Calculated properties

- Mn3SeO6 (space group R3): PET-OMat-S (machine-learned potential) elastic constant C44 44.18 GPa, Poisson's ratio (Hill average) 0.271, longitudinal speed of sound in a polycrystal 5.745 km/s, transverse speed of sound in a polycrystal 3.221 km/s, elastic Debye temperature 469.6 K